## TaCu2Al intermetallic (P4/mmm, tetragonal)
DFT (PBEsol) results
volume per atom: 13.6 Å^3/atom

## Ba5In intermetallic (P4/mmm, tetragonal)
DFT (r2SCAN) results
mean density of states in a window of roughly ±0.2 eV centred on EF: 1.431 states/eV per atom

## PtV2Se6 (platinum vanadium selenide) (C2/m, monoclinic), spins alternating (010) planes
HSE06+D3(BJ) results
magnetic moment: 0.00 Bohr magnetons per atom

## Si2Se3 (P-31m, trigonal)
LAK results
mean density of states in a window of roughly ±0.2 eV centred on EF: 0.344 states/eV per atom

## Pb2ZnSnTe4 (lead zinc tin telluride) (R3m, rhombohedral)
PET-OMAD-S (machine-learned potential) results
remark: without LO-TO splitting
ω_max(Γ): 139 cm⁻¹

## C10H8Cl2CuI2N2 (P-1, triclinic), +1% uniaxial strain along [100]
r²SCAN+D3(BJ) results
longest C bond length in the first coordination shell: 1.388 angstrom
mean ε_trans: -0.208 %

## CdO (cadmium oxide) (F-43m, cubic)
TPSS results
computed band gap: 0.00 eV
measured: CdO (Fm-3m): optical gap = 2.3 eV

## Mg2Cd2SSe2Te (Amm2)
hybrid DFT (HSE06) results
computed band gap: 1.96 eV

## MgCd5S4Te2 (P3m1, trigonal)
AM05 results
volume per atom: 28.1 Å^3/atom

## IrAlO4 (I41md)
vdW-DF-cx results
volume per atom: 9.8 Å^3/atom

## MnFe3Ni12 intermetallic (P4/mmm, tetragonal), +0.5% uniaxial strain along [110]
MEAM (force field) results
volume per atom: 11.3 Å^3/atom

## ScNaV2O7 (scandium sodium vanadium oxide) (C2, monoclinic)
r²SCAN-L results
electron band mass: 2.09 m0

## PtNiCu2Al6 (P3m1), +1% biaxial strain in the (0001) plane, other dimensions held
AM05 results
computed band gap: 0.00 eV

## cubic perovskite AgNiF3
mBJ results
magnetic moment: 0.00 Bohr magnetons per atom

## NaLiTa2O6 (sodium lithium tantalum oxide) (R3, rhombohedral), R3 order with 100% unlike pairs
GW (G0W0 from r²SCAN) results
computed band gap: 5.19 eV

## Mn3Fe2Pt (P3m1)
DFT (PBEsol) results
remark: not the ground state; doubtful
bulk modulus K: 218 GPa

## ZrTiNi2Si2 (zirconium titanium nickel silicide) (R3m, rhombohedral), on the lattice of ZrTiPt2Si2
SevenNet-0+D3(BJ) (machine-learned potential) results
bulk modulus K: 76 GPa

## AgTeO3 (C2/m, monoclinic)
r²SCAN+D3(BJ) results
theoretical density: 5.857 g/cm^3
nearest-neighbor distance averaged over all atoms: 1.925 angstrom
a-axis length: 6.291 angstrom
cell parameter along the b axis: 7.650 angstrom
c-axis length: 7.295 angstrom
angle β between the conventional lattice vectors a and c: 113.7 deg

## LiNbRhTl (F-43m)
DFT (PBEsol) results
electron band mass: 0.34 m0

## Sr2Pd4As3 (strontium palladium arsenide) (I-4m2, tetragonal), +0.5% biaxial strain in the (001) plane
DFT (r2SCAN) results
strain along the (001) plane normal: -0.459 %

## LaY2Co4Pb2 intermetallic (C2/m, monoclinic)
DFT (PBEsol) results
spin polarisation in the vicinity of the Fermi level: -8.74 %
maximum site-projected spin moment: 0.737 μ_B

## CsPbInBr5Cl (P1), at 1.5 GPa
PBEsol+D3 results
electron band mass: 0.63 m0

## In4PSb3 (I222)
DFT (PBEsol) results
mean density of states in a window of roughly ±0.2 eV centred on EF: 0.401 states/eV per atom

## Ga2TaPO8 (Cmmm, orthorhombic), at 6 GPa
DD-r²SCANH results
computed min. direct gap: 3.996 eV